compound & space group & system & functional & result \\
\hline
tetragonal YPt5As & No. 123 & Pt_As⁰, 28 atoms/cell & rev-vdW-DF2 & electronic density of states near the Fermi level (within about 0.4 eV) 0.422 states/eV per atom \\
tetragonal HfCo2Ga5 & No. 139 & - & MACE-MPA-0 (machine-learned potential) & lowest optical phonon frequency at Γ (imaginary shown as negative) 80.84 cm-1 \\